| formula | case | method | nearest Rh neighbor distance of the Cl solute [Å] | QTAIM charge of the Cl solute [e] | V_Vor(Cl solute) [Å^3] |
|---|---|---|---|---|---|
| Cl solute atom at the Σ3 (111) symmetric tilt grain boundary about [11̄0] in fcc Rh | most stable site, one solute atom per 0.75 nm² | r²SCAN | 2.35 | -0.40 | 14.2 |